First-principles data

HSE06 gives a nearest-neighbor V$_{\mathrm{C}}$–B$_{\mathrm{Si}}$ pair in 4H-silicon carbide (lowest-energy configuration for each charge state) (remark: not checked against measurements) a change in formation energy at a hydrostatic volume change of -1.5% (charge 0) of -151 meV, a change in formation energy at a hydrostatic volume change of +1.5% (charge 0) of 135 meV, a change in formation energy at -2% biaxial strain in the (001) plane (charge 0) of -566 meV, a change in formation energy at +2% biaxial strain in the (001) plane (charge 0) of 384 meV, a change in formation energy at -1% strain under uniaxial stress along [100] in the most favourable orientation (charge 0) of -222 meV and a change in formation energy at +1% strain under uniaxial stress along [100] in the most favourable orientation (charge 0) of 24 meV.